{"formula": "MgCdTe2", "sg": "R3m", "case": "(11-20) surface, 11.4 Å film", "xc": "DFT (PBEsol)", "E_vac − E_CBM [eV]": 3.71}